Computed values

Task: estimate the PBEsol on HSE06 geometries result for an O monovacancy paired with a Sc dopant on a Zr site (V_O–Sc_Zr) in monoclinic ZrO2 (P2_1/c) (charge +2, spin 1/2, on the O site with 3 Zr at a mean 2.09 Å, about C1 symmetry, nucleus: Zr with 6 O at 2.03 to 2.26 Å, 3.61 Å from the atom with the most spin) (remark: the isotropic part is numerically unsure by about 3 MHz; the isotropic part lacks core polarization).
Answer: isotropic component of the ⁹¹Zr hyperfine tensor 3.09 MHz